[vdW-DF-C09] tetragonal Ag₃Cu [P4/nmm, no. 129]: density of states within about 0.2 eV of the Fermi level = 0.277 states/eV per atom
[PBEsol] trigonal Mo₂Ru₃Ni [P3m1, no. 156]: density of states within about 0.2 eV of the Fermi level = 1.053 states/eV per atom, shear modulus (Hill average) = 122.2 GPa, Young's modulus (Hill average) = 321.8 GPa, elastic constant C11 = 448.1 GPa, elastic constant C12 = 246.8 GPa, elastic constant C13 = 180.1 GPa
[r²SCAN+D3(BJ)] Cu8Sn [I4/mmm], (110) surface, 11.0 Å film: density of states within about 0.2 eV of the Fermi level = 0.321 states/eV per atom
[r²SCAN+SOC] tetragonal Pt [I4/mmm, no. 139], (110) surface plane, slab thickness = 11.9 Å: density of states within about 0.2 eV of the Fermi level = 1.137 states/eV per atom
[PBEsol] tetragonal RhSn₂ [I4/mcm, no. 140], (101) surface plane, slab thickness = 10.6 Å: density of states within about 0.2 eV of the Fermi level = 0.574 states/eV per atom
[HSE06] Sc3Zr [P63/mmc], (0001) surface, 7.6 Å film: density of states within about 0.2 eV of the Fermi level = 1.257 states/eV per atom
[optPBE-vdW] orthorhombic MgZr₃Pt₂PdAl₂ [Amm2, no. 38], (110) surface plane, slab thickness = 5.2 Å: density of states within about 0.2 eV of the Fermi level = 0.850 states/eV per atom
[HSE06] cubic Cu₃Ge [Pm3̄m, no. 221], (111) surface plane, slab thickness = 14.8 Å: density of states within about 0.2 eV of the Fermi level = 0.246 states/eV per atom
[LDA] Zr₆VGa₂, (10-10) film, approximately 13 Å thick, indexed in the ordered unit cell, with In on the outermost Ga sites: density of states within about 0.2 eV of the Fermi level = 1.191 states/eV per atom
[HISS] orthorhombic La₃Cu [Imm2, no. 44], (100) surface plane, slab thickness = 5.4 Å (remark: doubtful): density of states within about 0.2 eV of the Fermi level = 1.003 states/eV per atom
[r2SCAN] Sc2Se [Pnma], (100) surface, 14.4 Å film: density of states within about 0.2 eV of the Fermi level = 0.974 states/eV per atom
[HSE06] Sc2Pt3Sn [P-3m1], (10-10) surface, 8.0 Å film: density of states within about 0.2 eV of the Fermi level = 0.403 states/eV per atom
[r2SCAN] TaW3Mo8 [Immm], (001) surface, 4.7 Å film (remark: doubtful): density of states within about 0.2 eV of the Fermi level = 1.820 states/eV per atom
[WC] Mg2ScCu [I4/mmm]: density of states within about 0.2 eV of the Fermi level = 0.736 states/eV per atom
[r²SCAN+D3(BJ)-ATM] tetragonal BaGa₂Ge₂ [I4/mmm, no. 139], (100) surface plane, slab thickness = 13.4 Å (remark: doubtful): density of states within about 0.2 eV of the Fermi level = 0.407 states/eV per atom
[PBEsol] orthorhombic Ta₃MoSi₂ [Fmm2, no. 42], (110) surface plane, slab thickness = 6.5 Å: density of states within about 0.2 eV of the Fermi level = 0.651 states/eV per atom
[PBEsol] Pd₈CuIn₂, (100) film, approximately 13 Å thick, indexed in the ordered unit cell, with Sn on the outermost In sites (remark: doubtful): density of states within about 0.2 eV of the Fermi level = 0.582 states/eV per atom
[EV93] tetragonal MgLa₄Cu [P4/mmm, no. 123], (110) surface plane, slab thickness = 10.4 Å: density of states within about 0.2 eV of the Fermi level = 1.423 states/eV per atom
[vdW-DF2] trigonal Ce₂O₂S [P3̄m1, no. 164]: density of states within about 0.2 eV of the Fermi level = 1.830 states/eV per atom, spin polarisation near the Fermi level = 92.45 %, largest spin moment on one atom = 0.889 μB
[rev-vdW-DF2] rhombohedral Zr₃TiSe₈ [R3̄m, no. 166], sheet, number of layers: 2: density of states within about 0.2 eV of the Fermi level = 0.102 states/eV per atom
[r²SCAN+SOC] YScAu2Ga2 [P-3m1], (11-20) surface, 4.4 Å film: density of states within about 0.2 eV of the Fermi level = 0.844 states/eV per atom
[MS1] orthorhombic AgInBi [Immm, no. 71]: density of states within about 0.2 eV of the Fermi level = 0.406 states/eV per atom
[r2SCAN] Ti2Ru [I4/mmm], (100) surface, 4.6 Å film: density of states within about 0.2 eV of the Fermi level = 1.318 states/eV per atom
[HISS] tetragonal Ba₅AgZn₄ [P4/mmm, no. 123], (110) surface plane, slab thickness = 11.3 Å: density of states within about 0.2 eV of the Fermi level = 0.879 states/eV per atom